Within r²SCAN+rVV10, a single Cu adatom on the Cu_0.75Sb_0.25 surface alloy on Cu(111) (alloyed in the top layer only) (remark: the added element's arrangement is assumed) is found to have a d(ad–Cu), shortest, most stable site of 2.38 Å, a vertical distance above the outermost atom of the clean surface, at the minimum-energy site of 1.05 Å, a Bader partial charge at the energetically preferred site of 0.11 e and an adatom local spin magnetic moment, magnitude, by Hirshfeld analysis at the energetically most favourable site of 0.00 μ_B.